1. intermetallic Ca5Bi (Cmmm): r²SCAN wavelength at the reflectance minimum 440 nm, reflectance at the dip minimum 39 %
2. platinum silicide Pt2Si3 (Pnma): r²SCAN wavelength at the reflectance minimum 440 nm, reflectance at the dip minimum 42 %
3. intermetallic TiTaMo (Cmcm): r²SCAN wavelength at the reflectance minimum 390 nm, reflectance at the dip minimum 48 %
4. Ca3YSe4 (Cmmm): r²SCAN+rVV10 wavelength at the reflectance minimum 740 nm, reflectance at the dip minimum 3 %